DFT results

Compound, Case, Theory, Remark, Result
gaseous nBuNH2, name: butylamine, ωB97M-V//ωB97X-D3(BJ), -, weight of N-centered 2p orbitals in the vertical-ionization hole orbital 70 %; weight of C-centered 2p orbitals in the vertical-ionization hole orbital 19 %; weight of N-centered 2s orbitals in the vertical-ionization hole orbital 5 %; weight of H-centered 1s orbitals in the vertical-ionization hole orbital 4 %; hole-orbital RMS radius (vertical ionisation) 1.6 Å
gaseous In(NH2), name: amidoindium, ωB97X-D3(BJ), -, charge on the In atom from Hirshfeld population analysis (HPA) 0.30 e; net Hirshfeld charge on the amido (NH2) group -0.30 e
elementary step CH3CH(C)NCHCNCCH2* + * → CH3CH(C)NCHCNCCH* + H* on Ni(111), -, optB88-vdW//rev-vdW-DF2, not checked against measurements, "reaction energy E_rxn, non-interacting separate adsorbates -0.12 eV"
"gaseous N,N'-diisopropylacetamidine (HiPr-amd)", "C atom (bonded to 3 H and C; C-C 1.52 Å; one of 2 alike), isolated-molecule calculation", PBEsol ΔSCF on r2SCAN+rVV10 geometries, -, "C 1s ionization potential (IP, relative to vacuum, aligned to one experimental line) 289.91 eV; C 1s binding energy shift relative to C bonded to 4 H in gas-phase CH4 -0.93 eV"
CH3-terminated amorphous SiO2 (4.1 Si-CH3 nm⁻²), "C atom (in a molecule with no bond to the surface; bonded to 3 F and C; one of 2 alike) of intact adsorbed hexafluoroacetylacetone (enol), at a coverage of 0.69/nm²", r2SCAN on r2SCAN+rVV10 geometries, "one small patch, and a learned potential made the glass; at best metastable, as a reacted form is lower", "net Bader charge of the carbon atom in the ground state 1.86 e; C Bader charge (core-hole state, incl. hole charge) 0.92 e; increase in the adsorbate's Bader electron population with the core hole (an overestimate of the charge transfer) 0.05; range (max − min) of C 1s shifts over like atoms in the initial-state approximation 0.32 eV"
Hf0.5Zr0.5O2:Co (6.25 cat%) in the monoclinic P21/c phase with compensating V_O on 3.12% of sites, "fully relaxed Hf15Zr15Co2O62 supercell, one special quasi-random structure", r2SCAN+rVV10, -, mass density 7.742 g/cc; effective polar vibrational mode frequency 347 cm-1
"freestanding Hf0.5Zr0.5O2 membrane with (010) faces and 8 cation layers, derived from the polar oIII polymorph (Pca2_1)", "polar axis along c, alternating Hf and Zr planes, clean surfaces", r2SCAN+rVV10, not checked against measurements; the k-mesh can miss a band edge, Eea relative to the bulk conduction-band edge (mean of both sides) 3.11 eV
"fluorinated α-Al2O3 (0001) surface, bridging F density 15.3 nm⁻², following replacement of 2.9 O nm⁻² at 2 F per O", 1.37 nm^2 surface supercell, HSE06//r2SCAN+rVV10, "a rebuilt layer, which a real surface needn't reach", "vacuum potential energy step change from the unmodified surface, relative to the deep-slab potential 1.02 eV"
HfO2:Mg (3.12 cat%) in the monoclinic P21/c phase with compensating V_O on 1.56% of sites, "-1% biaxial strain relative to the polar phase's (001) plane, lowest-energy orientation for this phase, one Hf31MgO63 SQS cell", r2SCAN meta-GGA, not checked against measurements, total energy relative to the ferroelectric orthorhombic (Pca2_1) film -50.5 meV per formula unit
single Zn atom on free-standing ML 1H-WS2 with one empty S column, -, rev-vdW-DF2 on r2SCAN+rVV10 geometries, not checked against measurements, through-sheet diffusion barrier from where the atom lands 3.90 eV
clean m-HfO2(-111) surface with an adsorbed W_4 cluster, "best structure from the search, no reaction with the substrate", HSE06+D3(BJ)//r2SCAN+rVV10, the same calculation in r2SCAN+rVV10 missed its lab check, Eb/n relative to isolated gas-phase atoms (positive = bound) 5.00 eV
amorphous InGaZnO4 of low density (4.75 g/cm³), "Ga atom (bonded to 4 O; 3.46 Å from the defect) at an O vacancy holding two H (charge 0; as two H on metals; the missing O was bonded to 1 In and 3 Zn; nearest metals Zn at 1.9 Å, In at 2.0 Å, Zn at 2.1 Å, Zn at 2.9 Å and Zn at 3.1 Å)", r2SCAN meta-GGA, not checked against measurements; a learned potential made the glass; with the core hole its sign may differ, Ga 1s XPS binding energy shift (initial-state approximation) referenced to the mean of all Ga sites in the defect-free film -0.01 eV; initial-state Ga 1s core-level shift (CLS) from the same atom's binding energy in the pristine structure -0.08 eV
gas-phase reaction Rh(allyl)(CO)3 → Rh(allyl)(CO)2 + CO, -, a collision-limit estimate on PBE0-D3(BJ), not checked against measurements; at the collision or kT/h limit, upper bound on log10(k∞/s⁻¹) at 300 °C 13.1; upper bound on log10(k∞/s⁻¹) at 400 °C 13.1
clean GaN(11-20) surface, "reaction Zn (adatom) + Ga (top layer) → Zn (top layer) + Ga (adatom) (an adatom's exchange into the top layer), periodic surface cell, 1.14 nm²", rev-vdW-DF2//r2SCAN+rVV10, not checked against measurements, "energy barrier 1.77 eV; Ea,rev 1.49 eV"
H loss from C6H6* to give H* and cyclic CCHCHCHCHCH* on Ru(10-15), -, rev-vdW-DF2, not checked against measurements, "reaction energy E_rxn, non-interacting separate adsorbates -0.25 eV"
the gas-phase dissociation C2H3F → CHF=CH + H, parent molecule: fluoroethylene, B2GP-PLYP-D3(BJ)//ωB97X-D3(BJ), not checked against measurements, bond cleavage energy at 0 K 4.85 eV